{"formula": "amorphous In-Ga-Zn-O (In:Ga:Zn = 1:4:1)", "case": "O atom (bonded to 2 Ga and 1 Zn; 2.54 Å from the defect) at an O vacancy holding one H (charge +1; as H on metal; the missing O was bonded to 3 Ga and 1 Zn; nearest metals Ga at 1.8 Å, Ga at 2.0 Å, Ga at 2.4 Å, Zn at 2.6 Å and Ga at 3.6 Å)", "xc": "HSE06 on r2SCAN geometries", "remark": "such values missed their lab check; a learned potential made the glass", "NQCC C_Q for ¹⁷O [MHz]": 6.18}
{"formula": "amorphous indium gallium oxide with an atomic In:Ga ratio of 1:5", "case": "O atom (neighbours Ga at 1.87 Å (which has 4 O), Ga at 1.93 Å (4 O), Ga at 1.95 Å (5 O); 2.26 Å from the defect) at an O vacancy (charge 0; the missing O was bonded to 1 In and 2 Ga; nearest metals Ga at 1.6 Å, Ga at 2.1 Å, In at 2.2 Å, Ga at 3.0 Å and Ga at 3.3 Å)", "xc": "HSE06 on r2SCAN geometries", "remark": "such values missed their lab check; a learned potential made the glass", "NQCC C_Q for ¹⁷O [MHz]": 5.75, "quadrupolar asymmetry": 0.52}